| Formula | Space group | Case | Theory | Remark | Result |
|---|---|---|---|---|---|
| ordered In0.125Al0.875N | Cm, No. 8 | Ca_In, an ordered alloy | HSE | a lower state may be missing; a further charge may be stable; not checked against measurements | highest stable charge state 1 e; lowest stable net charge -1 e |
| sapphire (aluminum(III) oxide) | - | H_O | HSE | the carriers may be the host's own; a further charge may be stable; this method missed its lab check | highest stable charge state 1 e; lowest stable net charge -1 e |
| ordered Hf0.5Zr0.5O2 | P-1, No. 2 | Ta_Zr, an ordered alloy | r2SCAN with HSE06 band edges | this method missed its lab check | highest stable charge state 1 e; lowest stable net charge -1 e |
| ordered GeSe0.75S0.25 | P-1, No. 2 | As_i, an ordered alloy | r2SCAN+rVV10 with HSE06 band edges | a lower state may be missing; a charge may not be stable; a further charge may be stable | highest stable charge state 3 e |
| ZB gallium monoarsenide | - | Rh_Ga | r2SCAN with HSE06 band edges | - | highest stable charge state 1 e |
| zinc-blende InSb | F-43m | interstitial P | DD-RSH-CAM | a lower state may be missing; this method missed its lab check | highest stable charge state 1 e; lowest stable net charge 0.00 e |
| boron nitride (BN) | F-43m, No. 216 | C_B | r2SCAN with HSE06 band edges | this method missed its lab check | highest stable charge state 1 e; lowest stable net charge -1 e |
| tungstia (WO3) | P2_1/c, No. 14 | B_i | DD-RSH-CAM | a lower state may be missing; a further charge may be stable; this method missed its lab check | highest stable charge state 3 e; lowest stable net charge 0.00 e |
| Ge on W's site in free-standing monolayer 2H-WSe2 | - | - | dielectric-dependent range-separated hybrid r2SCAN | - | most positive stable charge state 1 e; lower end of the range of stable charges -2 e |
| β-trisilicon tetranitride | - | Li_i | DD-RSH-CAM | a lower state may be missing; a further charge may be stable; this method missed its lab check | highest stable charge state 1 e; lowest stable net charge 0.00 e |
| wurtzite cadmium(II) selenide | P6_3mc, No. 186 | B_Se | HSE | a further charge may be stable | highest stable charge state 3 e; lowest stable net charge -1 e |
| FeSi-type RuSi | P213 | Sb on Si's site | DD-RSH-CAM | a further charge may be stable; this method missed its lab check | highest stable charge state 1 e; lowest stable net charge 0.00 e |
| polar orthorhombic hafnium(IV) oxide | Pca2_1, No. 29 | C_i | DD-RSH-CAM | a lower state may be missing; this method missed its lab check | highest stable charge state 4 e; lowest stable net charge -2 e |
| c-diindium trioxide | - | Ag_In, on the 24d site with 6 O neighbours at a mean 2.19 Å | r2SCAN with HSE06 band edges | the carriers may be the host's own; a charge may not be stable | highest stable charge state 2 e |
| α-germanium(II) selenide | Pnma, No. 62 | Li_Ge | r2SCAN+rVV10 with HSE06 band edges | this method missed its lab check | highest stable charge state 0.00 e; lowest stable net charge -1 e |
| 2H-MoS2 | P63/mmc | interstitial C | DD-RSH-CAM | a lower state may be missing; this method missed its lab check | highest stable charge state 0.00 e; lowest stable net charge -2 e |
| 4H-SiC | P63mc | interstitial Pd | DD-RSH-CAM | a lower state may be missing; a further charge may be stable; this method missed its lab check | highest stable charge state 2 e; lowest stable net charge 0.00 e |
| monoclinic gallium sesquioxide | - | K_i | HSE | a lower state may be missing; this method missed its lab check | highest stable charge state 1 e; lowest stable net charge 0.00 e |
| hexagonal gallium mononitride | - | Sr_Ga | DD-RSH-CAM | this method missed its lab check | highest stable charge state 1 e; lowest stable net charge -1 e |
| monoclinic As2Se3 | P21/c | interstitial Mo | DD-RSH-CAM | a lower state may be missing; this method missed its lab check | highest stable charge state 3 e; lowest stable net charge -2 e |
| magnesium aluminium oxide spinel | - | Co_Mg | r2SCAN with HSE06 band edges | a further charge may be stable; this method missed its lab check | highest stable charge state 2 e; lowest stable net charge -1 e |
| cubic SrTiO3 | Pm-3m | interstitial Al | r2SCAN with HSE06 band edges | a further charge may be stable; a lower state may be missing | highest stable charge state 3 e; lowest stable net charge 0.00 e |
| neighbouring Se vacancies within a single Se atomic plane of free-standing monolayer 1T-SnSe2 | - | - | HSE | - | most positive stable charge state 2 e; lower end of the range of stable charges 0.00 e |
| GeSi3 | P-4m2 | Sb on Si's site, an ordered alloy, on the 2g site with 2 Si + 2 Ge neighbours at a mean 2.38 Å | r2SCAN with HSE06 band edges | a further charge may be stable; this method missed its lab check | highest stable charge state 1 e; lowest stable net charge 0.00 e |
| B3 aluminium antimonide | - | Sn_Sb | r2SCAN+rVV10 with HSE06 band edges | a further charge may be stable; this method missed its lab check | highest stable charge state 0.00 e; lowest stable net charge -1 e |
| inverse spinel dizinc stannate | P4_122, No. 91 | Pb_Zn, on the 4c site with 4 O neighbours at a mean 1.99 Å | DD-RSH-CAM | a further charge may be stable | highest stable charge state 2 e; lowest stable net charge 0.00 e |
| MgO | Fm-3m | Ce on Mg's site | HSE | a further charge may be stable; not checked against measurements | highest stable charge state 2 e; lowest stable net charge 0.00 e |
| zinc-blende InAs | F-43m | Pd on In's site | DD-RSH-CAM | a lower state may be missing; a charge may not be stable; a further charge may be stable; this method missed its lab check | highest stable charge state 0.00 e; lowest stable net charge -1 e |
| cubic Y2O3 | Ia-3 | Ir on Y's site, on the 8a site with 6 O neighbours at a mean 2.28 Å | DD-RSH-CAM | - | highest stable charge state 3 e; lowest stable net charge -2 e |
| diamond-cubic Ge | Fd-3m | interstitial Ru | r2SCAN with HSE06 band edges | a lower state may be missing; a further charge may be stable; this method missed its lab check | highest stable charge state 0.00 e; lowest stable net charge -1 e |
| alpha-tin(II) oxide | P4/nmm, No. 129 | C_O | r2SCAN+rVV10 with HSE06 band edges | a further charge may be stable; this method missed its lab check | highest stable charge state 0.00 e |
| zinc-blende AlAs | F-43m | interstitial Mo | DD-RSH-CAM | a lower state may be missing; a charge may not be stable; this method missed its lab check | highest stable charge state 3 e |